{"compound": "O adsorbed on monolayer Ru on Pt(111) after exposure to 300 L of O₂ at 600 K", "method": "kinetic Monte Carlo on BEEF-vdW (VASP)", "oxygen coverage [ML]": 0.79}
{"compound": "oxygen adsorbed on Co(0001) after dosing 50 L O₂ at 300 K", "method": "kinetic Monte Carlo on r2SCAN (VASP)", "oxygen coverage [ML]": 0.34}
{"compound": "O adsorbed on monolayer Pd on Au(111) after exposure to 30 L of O₂ at 200 K", "method": "kinetic Monte Carlo on the mean of r2SCAN and BEEF-vdW", "oxygen coverage [ML]": 0.24}
{"compound": "oxygen on Rh(111) at -2% strain, after 10 L of O2 at 450 K", "method": "kinetic Monte Carlo on the mean of r2SCAN and BEEF-vdW", "oxygen coverage [ML]": 0.37}
{"compound": "oxygen on a monolayer of Mo on W(110), after 30 L of O2 at 450 K", "method": "kinetic Monte Carlo on the mean of r2SCAN and BEEF-vdW", "oxygen coverage [ML]": 0.76}
{"compound": "oxygen on Os(0001), after 100 L of O2 at 300 K", "method": "kinetic Monte Carlo on BEEF-vdW (Quantum ESPRESSO)", "oxygen coverage [ML]": 0.68}
{"compound": "oxygen adsorbed on Al(111) after dosing 30 L O₂ at 450 K", "method": "kinetic Monte Carlo on r2SCAN (VASP)", "oxygen coverage [ML]": 0.58}
{"compound": "oxygen on a monolayer of Pt on Ir(111), after 100 L of O2 at 300 K", "method": "kinetic Monte Carlo on the mean of r2SCAN and BEEF-vdW", "oxygen coverage [ML]": 0.00}
{"compound": "O adsorbed on monolayer Pd on Ru(0001) after exposure to 1 L of O₂ at 350 K", "method": "kinetic Monte Carlo on the mean of r2SCAN and BEEF-vdW", "oxygen coverage [ML]": 0.00}
{"compound": "oxygen adsorbed on Re(0001) after dosing 3 L O₂ at 200 K", "method": "kinetic Monte Carlo on the mean of r2SCAN and BEEF-vdW", "remark": "a saddle wasn't confirmed", "oxygen coverage [ML]": 0.54}
{"compound": "oxygen adsorbed on Zr(0001) after dosing 100 L O₂ at 300 K", "method": "kinetic Monte Carlo on the mean of r2SCAN and BEEF-vdW", "remark": "a bulk oxide is more stable", "oxygen coverage [ML]": 0.99}
{"compound": "oxygen adsorbed on Ir(111) after dosing 30 L O₂ at 400 K", "method": "kinetic Monte Carlo on BEEF-vdW (VASP)", "oxygen coverage [ML]": 0.52}
{"compound": "oxygen adsorbed on Ni(111) after dosing 30 L O₂ at 200 K", "method": "kinetic Monte Carlo on the mean of r2SCAN and BEEF-vdW", "remark": "a bulk oxide is more stable", "oxygen coverage [ML]": 0.47}
{"compound": "O adsorbed on monolayer Rh on Pt(111) after exposure to 3 L of O₂ at 600 K", "method": "kinetic Monte Carlo on r2SCAN (VASP)", "oxygen coverage [ML]": 0.10}
{"compound": "oxygen adsorbed on V(110) after dosing 100 L O₂ at 250 K", "method": "kinetic Monte Carlo on the mean of r2SCAN and BEEF-vdW", "remark": "a bulk oxide is more stable", "oxygen coverage [ML]": 1}
{"compound": "O adsorbed on monolayer Rh on Ru(0001) after exposure to 30 L of O₂ at 200 K", "method": "kinetic Monte Carlo on the mean of r2SCAN and BEEF-vdW", "oxygen coverage [ML]": 0.35}
{"compound": "oxygen adsorbed on Nb(110) after dosing 300 L O₂ at 600 K", "method": "kinetic Monte Carlo on BEEF-vdW (VASP)", "oxygen coverage [ML]": 1}
{"compound": "oxygen adsorbed on Pt(111) after dosing 30 L O₂ at 200 K", "method": "kinetic Monte Carlo on the mean of r2SCAN and BEEF-vdW", "remark": "a saddle wasn't confirmed", "oxygen coverage [ML]": 0.01}
{"compound": "O adsorbed on monolayer Pd on Pt(111) after exposure to 30 L of O₂ at 200 K", "method": "kinetic Monte Carlo on the mean of r2SCAN and BEEF-vdW", "remark": "a saddle wasn't confirmed", "oxygen coverage [ML]": 0.04}